Computed values

| Crystal | Space group | Case | Method | Result |
|---|---|---|---|---|
| Sc2N | R-3m | - | HSEsol | lowest optical phonon frequency at Γ (imaginary shown as negative) 224.9 cm^-1 |
| Ti2TaMo3 | Cmmm | +2% uniaxial strain along [100], other dimensions held | r2SCAN+SOC | calculated electronic band gap 0.00 eV |